Computed values

Q: What does PET-MAD (a learned potential, unrelaxed) give for a-Zr0.50Si0.50/Si (contact sample 1, dopant: B_Si, plane 2, site 2, NN: 4 Si)?
A: The ΔE_seg (bulk reference) is 0.116 eV.

Q: What does PET-MAD (a learned potential) give for N hopping along Ge(for Si⁰)-Si¹⁺-S(for O) at a Si(111)/SiO2 interface, model A (entry 19: Si-Si 2.30 Å, Si-O-Si 135°)?
A: The ΔE_f referenced to the same atom in the Si crystal is -1.16 eV and the diffusion barrier is 2.29 eV.

Task: estimate the r2SCAN (our DFT code) result for O2 on the Ru(0001) surface strained by +2% with 3/4 monolayer of preadsorbed oxygen.
Answer: dissociation barrier of O2 0.026 eV, dissociative ΔE_ads of O2 -3.92 eV and work function Φ before O2 reaches the surface 6.36 eV

Task: estimate the LDA (SIESTA, unrelaxed, basis: double-ζ polarised) result for a Σ3 (110) twist boundary in molybdenum with oxygen replacing the host atom at the compressed site.
Answer: specific resistance AR 1.058 fΩ m²